Calculated properties

Within N12, CoNiAu2Sn8 (Cmmm, No. 65) (remark: doubtful: it includes the strain energy of another functional's geometry) is found to have a relative energy E_rel (reference: I4/mmm ordering) of -1.194 meV per atom.
Ni2AgSn6 (C2/m, No. 12) (+1.5% biaxial strain in the (001) plane) was studied in r²SCAN, where its calculated Eg equals 0.0 eV.
Within r²SCAN, Ti2Cu3 (Cmcm, No. 63) (+3% shear strain between [001] and [100]) is found to have an electronic density of states near the Fermi level (within about 0.2 eV) of 0.520 states/eV per atom, a degree of spin polarisation around EF of 17.64 %, a maximum site-projected spin moment of 0.580 Bohr magnetons, a ΔE vs. the undeformed cell of 2.342 meV per atom and a shear stress σs of 1.840 GPa.
potassium cyanide (R3m, No. 160) (at 20 GPa) was studied in LDA, where its hole effective mass (harmonic mean over directions) equals 2.362 mₑ.
Within PBEsol+DMFT, NbAg3 (Fm-3m, No. 225) is found to have a largest local d moment surviving at long times in the paramagnet of 0.256 Bohr magnetons, a largest instantaneous d-electron local moment of 1.933 Bohr magnetons and a mass enhancement factor of 1.200.
RbTlLi2Cd2Te4 (C222, No. 21) was studied in MACE-MPA-0 (machine-learned potential), where its ΔEf equals -0.7 eV per atom.
Within PBEsol, ZrSiSe4 (I41/amd, No. 141) is found to have a calculated lowest direct bandgap of 0.919 eV.
Within PBE0, gadolinium orthoniobate (C2/c, No. 15) (-2% uniaxial strain along [010]) is found to have a maximum site-projected spin moment of 6.940 Bohr magnetons.
β-diplutonium trioxide (+1.2% uniaxial strain along [11-20]) was studied in r²SCAN (remark: doubtful), where its electronic density of states near the Fermi level (within about 0.2 eV) equals 0.832 states/eV per atom and its degree of spin polarisation around EF equals 100 %.
Within r²SCAN, Ti3TaMn4 (C2/m, No. 12) is found to have a mass per unit volume of 8.502 g/cm³, an average nearest-neighbor distance ⟨dNN⟩ of 2.566 angstrom, a lattice parameter along the a axis of 8.461 angstrom, a lattice constant b of 5.970 angstrom, a lattice parameter c of 9.422 angstrom and a conventional-cell β of 116.7 degrees.
Ti3AlN (Pm-3m) (+3% biaxial strain in the (111) plane) was studied in PBEsol+DMFT, where its calculated Eg equals 0.0 eV.
HfSi3S8 (C2/m, No. 12) was studied in TPSS, where its hole effective mass (harmonic mean over directions) equals 0.555 mₑ.
ordered Sn0.875Si0.125 (P-4m2, No. 115) was studied in SevenNet-0 (machine-learned potential), where its ΔEf equals 0.1 eV per atom.
Within MACE-MPA-0 (machine-learned potential), Ti6FeGa2 (P-62m) is found to have a GH of 48.43 GPa, a Hill Young's modulus EH of 126.8 GPa, a C11 of 173.5 GPa, a C12 of 80.75 GPa, a C13 of 87.28 GPa and a C33 of 140.2 GPa.
Within PBEsol+DMFT, Co2Pt (Cmcm) (-2.4% uniaxial strain along [100]) is found to have a largest local d moment surviving at long times in the paramagnet of 0.965 Bohr magnetons, a largest instantaneous d-electron local moment of 1.690 Bohr magnetons and a mass enhancement factor of 2.311.
copper aluminium ditelluride (Pm, No. 6) was studied in LDA, where its hole effective mass (harmonic mean over directions) equals 0.295 mₑ.
Within r²SCAN+SOC, Ti2Sn (P63/mmc, No. 194) (+1.2% biaxial strain in the (10-10) plane) is found to have an electronic density of states near the Fermi level (within about 0.2 eV) of 0.503 states/eV per atom, a ΔE vs. the undeformed cell of 3.773 meV per atom and a half-trace of the in-plane stress tensor (compression negative) of 2.739 GPa.
RbKHfCl6 (I-4, No. 82) was studied in PET-OMAD-S+D3(BJ) (machine-learned potential), where its bulk modulus B equals 19 GPa.
Within TM, MoIrAu (P21/m, No. 11) is found to have an electronic density of states near the Fermi level (within about 0.2 eV) of 0.624 states/eV per atom.
Within r²SCAN, ScNiLiAl (F-43m, No. 216) is found to have a bulk modulus B of 94 GPa.
ordered LuTe0.5S0.5 (R3m, No. 160) was studied in PBEsol, where its electronic density of states near the Fermi level (within about 0.2 eV) equals 0.153 states/eV per atom, its average electron speed at the Fermi level equals 3.707 10⁵ m/s, its GH equals 54.10 GPa, its Hill Young's modulus EH equals 135.1 GPa, its energy relative to the R-3m phase equals -39.37 meV per atom and its Voigt-Reuss-Hill Poisson ratio ν_VRH equals 0.249.
In the lab, CdSe (P63mc) shows an electron mass of 0.13 m_e (at Γ). wurtzite cadmium(II) selenide (P63mc, No. 186) was studied in mBJ, where its me* equals 0.17 mₑ.
As measured, Se (P3121) has a bulk modulus of 9.1 GPa (hexagonal, 298 K). trigonal elemental selenium (P3121, No. 152) was studied in rev-vdW-DF2, where its bulk modulus B equals 27 GPa.
Within PET-OMat-S (machine-learned potential), W2Ni (I4/mcm, No. 140) is found to have a GH of 113.2 GPa, a Hill Young's modulus EH of 298.4 GPa, a C11 of 401.6 GPa, a C12 of 237.8 GPa, a C13 of 196.0 GPa and a C33 of 402.4 GPa.
Within PBEsol+D3(BJ), RbAgF6 (R-3, No. 148) is found to have a hole effective mass (harmonic mean over directions) of 5.411 mₑ.
Hf4ZrRh (P4/mmm, No. 123) (-1% uniaxial strain along [001]) was studied in PBEsol+DMFT, where its largest local d moment surviving at long times in the paramagnet equals 0.065 Bohr magnetons, its largest instantaneous d-electron local moment equals 1.224 Bohr magnetons and its mass enhancement factor equals 1.010.
Experiment gives ZnSnP2 (chalcopyrite, I-42d) a band gap of 1.45 eV (300 K, direct, undoped). chalcopyrite ZnSnP2 (I-42d) (-1% biaxial strain in the (001) plane) was studied in PBEsol+D3(BJ), where its calculated lowest direct bandgap equals 0.945 eV.
Within N12, gold monoselenide (I4/m, No. 87) is found to have an electronic density of states near the Fermi level (within about 0.2 eV) of 0.298 states/eV per atom.
Within HISS, ditantalum silicide (I4/mcm, No. 140) (-0.8% uniaxial strain along [100]) is found to have an electronic density of states near the Fermi level (within about 0.2 eV) of 0.343 states/eV per atom, a ΔE vs. the undeformed cell of 0.927 meV per atom and a uniaxial normal stress (compression negative) of -2.115 GPa.
tetragonal CHN was studied in SevenNet-0+D3(BJ) (machine-learned potential), where its lowest optical phonon frequency at Γ (imaginary shown as negative) equals 275.1 cm⁻¹.
Hf2Mo3 (R-3m, No. 166) was studied in MACE-MPA-0 (machine-learned potential), where its ΔEf equals -0.1 eV per atom.
Ba2TcSe4 (I4/mmm, No. 139) (+2.4% biaxial strain in the (100) plane) was studied in PBEsol, where its electronic density of states near the Fermi level (within about 0.2 eV) equals 0.609 states/eV per atom, its ΔE vs. the undeformed cell equals 7.613 meV per atom and its half-trace of the in-plane stress tensor (compression negative) equals 1.930 GPa.